DFT results

crystal, system, method, remark, result
"silylated SiO2 (α-cristobalite, (101) face) with 2.4 –OSi(CH₃)₃ and 2.4 residual OH per nm²", "C atom (in C5H10O2; bonded to 3 H and C; one of 3 alike) of reacted tBuCOOH (turned into C6H13O2 (with CH3 from the slab, on Si)), at a coverage of 0.61/nm²", PBEsol ΔSCF on r²SCAN+rVV10 geometries, "its lab check passed, but had no case like this; one of several forms of this termination; other products may be lower", "EB(C 1s) (adsorbate-free surface E_vac = 0, calibrated to one experimental line) 289.83 eV"
bare Ru(0001), "C atom (bonded to 3 H and C; one of 2 alike) of intact adsorbed tricarbonyl(2,3-dimethylbutadiene)ruthenium, coverage 0.99 per nm²", RPBE ΔSCF on r²SCAN+rVV10 geometries, "its lab check passed, but had no case like this; at best metastable, as a reacted form is lower; the hole is probably overscreened in this small cell; a charge-transfer final state, so the main line may lie higher", "C 1s BE (vs. EF, one-point calibration to experiment) 285.03 eV"
"OH-terminated m-HfO2(-111) (terminal OH: 2.3 nm⁻², bridging OH: 2.3 nm⁻²)", "C atom (in C6H18HfN3; bonded to 3 H and N; one of 6 alike) of reacted Hf(NMe2)4 (split into C6H18HfN3 (on Hf and O) and C2H7N (with H from the slab, with no bond to the surface)), at a coverage of 0.76/nm²", HSE06 ΔSCF on r²SCAN+rVV10 geometries, "its lab check passed, but had no case like this; other products may be lower", "EB(C 1s) (adsorbate-free surface E_vac = 0, calibrated to one experimental line) 290.66 eV"